Crystal, Space group, Case, Method, Result, lab value
NiAs-type BaO, P63/mmc, +1% biaxial strain in the (0001) plane, MACE-MPA-0 (machine-learned potential), "energy relative to the unstrained cell 2.039 meV/atom; mean in-plane stress, positive in tension 1.500 GPa", -
rock-salt SiC, Fm-3m, -, GFN1-xTB (tight binding), shear modulus (Hill average) 203.2 GPa; Young's modulus (Hill average) 475.1 GPa; elastic constant C11 448.3 GPa; elastic constant C12 135.0 GPa; elastic constant C44 241.8 GPa, "SiC (phase not stated): shear modulus 168 GPa (298 K); SiC (α, P63mc): Young's modulus 483 GPa (single crystal, whisker, vendor data)"